Computed values

Q: What does DFT-r2SCAN give for WZn2MgN4 (100) (I-42m, #121) (film thickness 11.7 Å)?
A: The electron affinity is 5.28 eV.

Task: estimate the rVV10 result for a 2D sheet of Sn3Nb2S10 (C2/m, #12) (2 monolayers).
Answer: electron affinity 5.77 eV

Q: What does DFT-HSE06 give for BiYO3 (0001) (R-3, #148) (film thickness 4.9 Å)?
A: The electron affinity is 0.95 eV.

Task: estimate the HISS+SOC result for Au2Rb4O (010) (C2/m, #12) (film thickness 4.3 Å).
Answer: electron affinity 0.91 eV

Q: What does DFT-PBEsol give for a (10-10) film of YbAuSb (about 8 Å thick, with Cu for the outermost Au) (remark: 4f levels left out)?
A: The electron affinity is 4.12 eV.

Task: estimate the SCAN result for Sn2Pb3Se2Te3 (100) (C2/m, #12) (film thickness 19.1 Å).
Answer: electron affinity 4.08 eV

Task: estimate the DFT-PBEsol result for ZrCu2Na2S4 (001) (C2/m, #12) (film thickness 6.5 Å).
Answer: electron affinity 2.56 eV

Q: What does DFT-r2SCAN give for the (001) surface of rock-salt SrS (Fm-3m) (17.9 Å film)?
A: The electron affinity is 1.85 eV.

Task: estimate the DFT-HSE06 result for barium nitride hydride (11-20) (P-3m1, #164) (film thickness 9.6 Å).
Answer: electron affinity 1.01 eV

Task: estimate the DFT (LDA) result for Ga2Sc5N7 (100) (C2/m, #12) (film thickness 9.8 Å).
Answer: electron affinity 4.26 eV

Q: What does DFT-HSE06 give for NiRb2Cl5 (100) (I4mm, #107) (film thickness 7.0 Å)?
A: The electron affinity is 5.62 eV.

Q: What does DFT-HSE06 give for B4CO4 (110) (I-4, #82) (film thickness 4.0 Å)?
A: The electron affinity is 3.37 eV.

Q: What does DFT (LDA) give for Sc2YN3 (100) (P2_1/m, #11) (film thickness 5.6 Å)?
A: The electron affinity is 3.16 eV.

Task: estimate the EV93 result for PbLi2Rb2O4 (010) (C2/m, #12) (film thickness 6.9 Å).
Answer: electron affinity 2.62 eV

Task: estimate the DFT-r2SCAN result for the (001) surface of CaTiF6 (Fm-3m) (8.2 Å film).
Answer: electron affinity 4.65 eV

Q: What does PBEsol+D3(BJ) give for the (010) surface of CdHgZn2Te4 (Cm) (6.6 Å film)?
A: The electron affinity is 3.48 eV.

Q: What does DFT-HSE06 give for the (11-20) surface of Zr2N2S (P-3m1) (5.4 Å film)?
A: The electron affinity is 2.83 eV.

Q: What does r²SCAN+D3(BJ) give for a 2D sheet of titanium disulfide (R3m, #160) (2 monolayers) (remark: doubtful)?
A: The electron affinity is 6.04 eV.

Q: What does r²SCAN+D4 give for a 2D sheet of Sb4Se3Te3 (remark: doubtful)?
A: The electron affinity is 4.56 eV.

Q: What does DFT (LDA) give for the (010) surface of BaSn2Te3 (C2/c) (9.9 Å film)?
A: The electron affinity is 3.45 eV.

Task: estimate the EV93 result for a Te_S center (next to 2 Hf and 1 Zr) in a sheet of ZrHfS2Se2 (1/12 substitution).
Answer: electron affinity 4.57 eV

Task: estimate the BEEF-vdW result for Hg3Cd2Te5 (100) (Imm2, #44) (film thickness 9.2 Å).
Answer: electron affinity 4.39 eV

Task: estimate the DFT-PBEsol result for IrRb4O4 (010) (C2/m, #12) (film thickness 6.5 Å) (remark: doubtful: two programs disagree under PBEsol).
Answer: electron affinity 0.87 eV

Q: What does DFT-HSE06 give for a (001) slab of ScYSb2 (parent-cubic {110} orientation, thickness of about 8 Å, with replacement of the outermost antimony by arsenic)?
A: The electron affinity is 3.36 eV.